Calculated properties

Formula; Space group; System; Method; Remark; Result
AlAu; P21/m, no. 11; stoichiometric crystal, cell with β = 92°; r²SCAN + transition-state theory with r²SCAN vibrations; "this method missed its lab check on diffusion in compounds; a lower path may exist"; "Arrhenius activation energy at 300 °C of the net-transport (not tracer) diffusivity of Au (across (100)) 2.10 eV; log10 of the net-transport (not tracer) diffusivity of Au in cm²/s at 100 °C (across (100)) -29.1; log10 of the net-transport (not tracer) diffusivity of Au in cm²/s at 300 °C (across (100)) -19.2; log10 of the net-transport (not tracer) diffusivity of Au in cm²/s at 400 °C (across (100)) -16.5; net-transport D0 of Au normal to (100) 0.2 cm²/s; activation volume of the net-transport (not tracer) diffusivity of Au (across (100)) 0.99 atomic volumes"
SnO2 (P42/mnm) with Sb on 6.25% of the Sn sites (1.7×10²¹ cm⁻³); -; periodic array of neutral dopants, at the undoped r2SCAN lattice, no spin-orbit coupling; DFT-r2SCAN; the same calculation in HSE06 missed its lab check; "increase in the optical gap ΔEg,opt (undoped host, rigid bands, equal electron density) 1.818 eV; optical effective mass of the undoped host in the rigid-band approximation at the same electron concentration 0.454 m_0; unscreened ħω_p (undoped host, rigid bands, same electron concentration) 2.29 eV"
amorphous SiO2 of low density; -; one Ar atom, at one cell's lowest site, centred 3.37 Å from the nearest atom of the undisturbed glass, closest contact Ar to O 3.38 Å, at rest; r²SCAN+rVV10; the glass is a bond-switching model; "largest harmonic wavenumber of the guest species with the host immobilized 50 cm⁻¹; 2nd largest harmonic wavenumber of the guest species with the host immobilized 30 cm⁻¹"
amorphous InGaZnO4 (cooled at 3 K/ps); -; "nearest metal to an H on metal at an O vacancy holding one H (charge -1; with two electrons trapped on metals)"; HSE06 ΔSCF on r²SCAN geometries; "not checked against measurements; a learned potential made the glass; some sites may ionize in a larger cell; most sites are probably less stable than at charge +1"; Zn 2p XPS BE shift variability between sites where the probed atom is Zn (1 SD, n = 7) 0.26 eV
rhodium; Fm-3m, no. 225; substitutional Zr dopant (Zr_{Rh}); r²SCAN + defect scattering theory; -; residual resistivity per atomic percent in the dilute limit 2.69 μΩ cm per at.%
solid Al(C3H9As)Br3 (C3H9As has SMILES C[As](C)C); -; molecular crystal, space group P21/m, 2 formula units per primitive cell, hypothetical packing copied from the Ga analogue; rev-vdW-DF2; "this method missed its lab check on differences between like compounds; melting and decomposition are ignored; this method overstates metal-organics' vapor pressures, on average over tenfold; this functional's sublimation energies depend on the pseudopotentials"; "log10 vapour pressure (Pa) at 25 °C -2.3; log10 vapour pressure (Pa) at 75 °C 0.3; log10 vapour pressure (Pa) at 125 °C 2.2; log10 vapour pressure (Pa) at 175 °C 3.7; subl. temp. (VP = 1 mmHg) 396 K"
titanium monosilicide; Pnma, no. 62; Si vacancy (V_{Si}); r²SCAN + dilute-defect thermodynamics; "this method missed its lab check on diffusion in compounds; uses lower magnetic states in which it wasn't relaxed"; "effective defect formation energy E_f,eff from the local Arrhenius slope of concentration at 300 °C, stoichiometric compound 2.31 eV; apparent defect formation energy at 300 °C, 0.2 at.% excess Si 4.16 eV; apparent defect formation energy at 300 °C, 0.2 at.% excess Ti 0.63 eV"
bare W(110) surface; -; "reaction Hf(NO3)4 → HfN4O12* (with its ring open) at a full inhibitor layer of acetic acid (bound by AcOH → C2H3O2* + ½ H2; 7.4 per nm²), 1.48 nm² cell, gas at 10 Pa"; transition-state theory on rev-vdW-DF2//r²SCAN+rVV10; "not checked against measurements; a higher saddle may lie on the way; an unconfirmed saddle; its electronic state is in doubt; other bonds change too; the inhibitors move aside, over an unknown barrier; with estimated vibrations"; "decadic logarithm of the reverse reaction rate constant, k in s⁻¹, at 250 °C -4.4; log10 of the reaction probability at 250 °C -3.3"
H-saturated Si(110) (one H bonded to each top Si atom) after 6.4 H per nm² has been adsorbed; -; removal of one surface atom as SiH2(g), 1.25 nm² cell; rev-vdW-DF2//r²SCAN+rVV10; "not checked against measurements; a rebuilt layer, which a real surface needn't reach; an upper bound"; ΔE_removal at the most favorable site found, with any ligands drawn from the surface 2.57 eV
Ir(C2H5)(CO)3(ads) → Ir(CO)3(ads) + C2H5(ads) on Ir(111); -; -; RPBE//rev-vdW-DF2; "a ligand is bound by another atom than usual; the barrier may be far too high, as the path may not begin at the reactant's lowest pose"; energy barrier for the surface reaction from the adsorbed initial state 1.50 eV
gaseous BCl3(NHMe2); -; name: trichloro(dimethylamine)boron; CCSD(T)//ωB97X-D3(BJ); "not checked against measurements; the ion is at best metastable; a dipole-bound anion wouldn't show in this basis"; AEA to a weakly bound anionic complex of fragments -0.58 eV
a 6-atom Rh cluster on θ-TaN(0001), with a full layer of NH in the places of the next N; -; lowest form found, unreacted with the surface; RPBE; "the same calculation in r2SCAN+rVV10 missed its lab check; a lower flat form between the capping groups may have been missed; rests on an intact structure that is metastable against reacting with the surface; a cluster changed between flat and heaped in this method; an idealized termination; the flat form isn't level"; "cluster binding energy per atom vs. separated adatoms on the surface (positive = bound) 2.00 eV; energy required to detach a single atom from the cluster onto the bare surface as an isolated adatom 2.88 eV; excess energy per atom relative to the bulk metal 2.07 eV; Eb/n relative to isolated gas-phase atoms (positive = bound) 2.92 eV; energy cost of dividing into two surface-bound clusters with 4 and 2 atoms 3.86 eV; energy cost of dividing into two surface-bound clusters with 3 and 3 atoms 4.75 eV"
zinc-blende SiGe; F-43m; vacancy of Si next to interstitial F, an ordered alloy, net spin 0 μB at charge +1 and 1 μB at charge 0; DD-r²SCAN; the same atoms are lower as another defect; "ε(+1/0) − Ev 0.26 eV; Ec − ε(+1/0) 0.84 eV"
gaseous MoF5(NH2)⁺; -; doublet, cation of: amidopentafluoromolybdenum; ωB97X-D3(BJ); -; "Hirshfeld charge q(Mo) 1.23 e; minimum Hirshfeld charge on a single F atom -0.12 e; maximum F partial atomic charge (Hirshfeld) -0.08 e; Hirshfeld charge on the NH2 ligand 0.35 e; Hirshfeld atomic spin population of molybdenum 0.01; minimum F atomic spin population (Hirshfeld) -0.01"
a-Si3N4 surface bearing 4.3 NH2 groups and 4.3 NH groups per nm²; -; bis(cyclopentadienyl)dihydridomolybdenum adsorbed, 1.16 nm² cell; transition-state theory on rev-vdW-DF2//r²SCAN+rVV10; "not checked against measurements; one patch of a glass that a learned potential made; the slab has a lower form"; "Arrhenius Ea for molecular desorption at 250 °C 0.65 eV; decadic logarithm of the molecular desorption rate constant in s⁻¹ at 150 °C 9.5; decadic logarithm of the molecular desorption rate constant in s⁻¹ at 250 °C 11.0; decadic logarithm of the molecular desorption rate constant in s⁻¹ at 350 °C 11.9; decadic logarithm of the molecular desorption rate constant in s⁻¹ at 450 °C 12.6"
atomic I adsorbed on Al/Ni-terminated NiAl(110) precovered with 3.2 I per nm²; -; 0.94 nm² cell; r²SCAN+rVV10//rev-vdW-DF2; the same calculation in rev-vdW-DF2 missed its lab check on clean surfaces; "adsorbate binding energy (negative = attractive) -2.97 eV; shift in adsorption energy vs. the clean surface (positive if weaker) -0.07 eV"